Q: What does r²SCAN+SOC give for Cs4Sr4AsPBi2 (space group I4mm)?
A: The formation energy per atom is -0.92 eV per atom.

Task: estimate the MACE-MPA-0 (machine-learned potential) result for MgHgZn3S5 (space group R3m).
Answer: formation energy per atom -0.78 eV per atom

Task: estimate the r2SCAN result for K6Au2SeS3 (space group R3).
Answer: formation energy per atom -1.14 eV per atom

Task: estimate the r²SCAN+rVV10 result for Zr4Pt4PbGeSn2 (space group Cm) (remark: doubtful: it includes the strain energy of another functional's geometry).
Answer: formation energy per atom -1.08 eV per atom

Q: What does r²SCAN-L give for MgLa2InN (space group P4/mmm)?
A: The formation energy per atom is -0.84 eV per atom.

Task: estimate the LAK result for RbScGeBr6 (space group P312).
Answer: formation energy per atom -1.66 eV per atom

Task: estimate the PBEsol result for ScZrRuCu (space group P4mm).
Answer: formation energy per atom -0.41 eV per atom

Task: estimate the r²SCAN+rVV10 result for YSc5WO12 (space group P1).
Answer: formation energy per atom -3.63 eV per atom

Task: estimate the PET-OMat-S (machine-learned potential) result for HfAu (space group Pmma).
Answer: formation energy per atom -0.46 eV per atom

Task: estimate the rev-vdW-DF2 result for TlGaF6 (space group R-3) (remark: doubtful: it includes the strain energy of another functional's geometry).
Answer: formation energy per atom -2.26 eV per atom

Task: estimate the LDA result for MoCu (space group P63/mmc).
Answer: formation energy per atom 1.02 eV per atom

Q: What does r²SCAN+D3(BJ) give for TaNb3N4O4 (space group Cm) (remark: doubtful: it includes the strain energy of another functional's geometry)?
A: The formation energy per atom is -1.98 eV per atom.

Q: What does mBEEF give for SrZrO3 (space group Pnma) (remark: doubtful: it includes the strain energy of another functional's geometry)?
A: The formation energy per atom is -3.61 eV per atom.
Experiment gives it a formation enthalpy of -1767.3 kJ/mol (298 K).

Q: What does PET-OMat-S (machine-learned potential) give for lithium aluminum disulfide (space group I-42d)?
A: The formation energy per atom is -1.30 eV per atom.

Task: estimate the rSCAN result for NiSn2 (space group Fm-3m).
Answer: formation energy per atom -0.12 eV per atom

Q: What does r2SCAN give for Ba2AsI (space group R-3m)?
A: The formation energy per atom is -1.82 eV per atom.

Task: estimate the mBEEF result for HfRuIrTl (space group F-43m).
Answer: formation energy per atom -0.33 eV per atom

Task: estimate the r²SCAN-L result for Ba2GeSe4 (space group P21/m).
Answer: formation energy per atom -1.52 eV per atom

Q: What does PET-OMat-S (machine-learned potential) give for Y3Ru2Ni (space group P4/mmm)?
A: The formation energy per atom is -0.34 eV per atom.

Task: estimate the WC result for NbW2Mo2C5 (space group P3m1) (remark: doubtful: it includes the strain energy of another functional's geometry).
Answer: formation energy per atom -0.26 eV per atom

Q: What does PET-OMAD-S (machine-learned potential) give for BaLa2Hg3 (space group P4/mmm)?
A: The formation energy per atom is -0.62 eV per atom.

Q: What does HSE06 give for PtAl5 (space group I4/mcm)?
A: The formation energy per atom is -0.52 eV per atom.

Task: estimate the r2SCAN result for Ta2Si3C5 (space group P3m1).
Answer: formation energy per atom -0.06 eV per atom

Task: estimate the r²SCAN+D3(BJ) result for CaTaIr2Al (space group I-4m2).
Answer: formation energy per atom -0.71 eV per atom